DFT results

Q: What does DFT-r2SCAN give for Hf2BeSi (P21/m)?
A: The atomic volume is 16 A^3/atom.

Task: estimate the DFT-r2SCAN result for Cs1 Nb1 Se2 (P6_3/mmc).
Answer: formation energy per atom -1.1 eV per atom

Q: What does DFT-r2SCAN give for ThCl (R-3m)?
A: The crystal density is 6.81 g cm⁻³, the E_hull (compound itself excluded from the hull) is 180 meV atom⁻¹, the E_coh is 5.01 eV per atom and the DOS(E_F) is 0.29 per eV per atom.

Q: What does DFT-r2SCAN give for Ga1 O12 P3 Zr2 (R-3c)?
A: The crystal density is 3.35 g cm⁻³, the E_hull (compound itself excluded from the hull) is 44 meV atom⁻¹ and the E_coh is 6.03 eV per atom.